Computed values

r2SCAN+rVV10 gives Mo(CO)6 adsorbed on a full inhibitor layer of ethanethiol (bound by EtSH + OH* → C2H5S* + H2O; 4.5 per nm²) on amorphous Al₂O₃ surface with an OH density of 7.2 nm⁻² (slab cell with a surface area of 1.11 nm²) (remark: one patch of a glass that a learned potential made; the slab has a lower form) a d(O_ads–H_surf), shortest of 2.04 Å, an elevation of the precursor's Mo above the highest non-hydrogen atom of the undisturbed layer of 2.3 Å and a Bader charge of the adsorbate of -0.03 e.
r2SCAN+rVV10 gives butylphosphonic acid adsorbed on amorphous SiO₂ surface with an OH density of 4.1 nm⁻² (slab cell with a surface area of 1.45 nm²) (remark: one patch of a glass that a learned potential made; the slab has a lower form) a d(O_ads–H_surf), shortest of 1.61 Å, a d(H_ads–O_surf), shortest of 1.77 Å and a Bader charge of the adsorbate of 0.02 e.